Simulation summary

Au2AlGaO4 (R-3m), on the lattice of Ag2AlGaO4
functional: HSE
K_0: 186 GPa

orthorhombic ReV (Imma)
functional: HSE
K_0: 317 GPa